First-principles data

nitrogen substituting for oxygen in amorphous InGaZnO<sub>4</sub> with a low density of 5.53 g/cm³, O site with Ga–O = 1.83 Å, Zn–O = 1.98, 2.49 Å and In–O = 2.16 Å before defect formation
functional: HISS
remark: a learned potential made the glass; not checked against measurements, and a related check on crystals missed; one site in one model
reaction energy of filling the O vacancy (negative if favourable) (from ½N2, charge 0 when empty and -1 when filled, Fermi level at the conduction band minimum): -0.47 eV
reaction energy of filling the O vacancy (negative if favourable) (from ½N2, charge +2 when empty and -1 when filled, Fermi level at the conduction band minimum): -2.03 eV